LiCu<sub>7</sub>In<sub>8</sub>S<sub>16</sub> (I-4) was studied in r²SCANh, where its magnetic moment per atom equals 0.00 μ_B/atom.
CaY2Te3 (P-3m1) was studied in r²SCAN+rVV10, where its rigidity modulus equals 25 GPa and its E equals 65 GPa.
Ba15Zr12Ti4SnO48 (R3m) was studied in r²SCANh, where its average volume per atom equals 14.3 Å3/atom.
Within r2SCAN, the (10-10) surface plane of LaGd<sub>2</sub>Ni<sub>9</sub> (R-3m) is found to have a surface energy σ of 1.70 J/m².